First-principles data

Calculations on Fe13Ti7O30 (iron titanium oxide) in No. 1 with r2SCAN+U yield a magnetic moment of 0.08 μB per atom. With PBE0, we obtain for zircon-type NdCrO4 (remark: 4f moments left out) a magnetic moment of 0.00 μB per atom. With DFT (r2SCAN), we obtain for Mn13Ge2 (manganese germanide) in No. 12 (remark: the magnetic order is undecided) a magnetic moment of 0.00 μB per atom. Calculations on Yb3Al5O12 garnet with hybrid DFT (HSE06) (remark: the magnetic order is undecided) yield a magnetic moment of 0.00 μB per atom. Calculations on Ba12La7ScTi8Nb8O60 in P3m1 with DFT (r2SCAN) yield a magnetic moment of 0.00 μB per atom. With r2SCAN+rVV10, we obtain for Nb4O5 (niobium oxide) in No. 137 a magnetic moment of 0.00 μB per atom. Calculations on CsHf2Cl9 (cesium hafnium chloride) in No. 13 with r2SCAN+rVV10 yield a magnetic moment of 0.00 μB per atom. Calculations on TiSnSb (titanium tin antimonide) in No. 70 with DFT (r2SCAN) yield a magnetic moment of 0.00 μB per atom.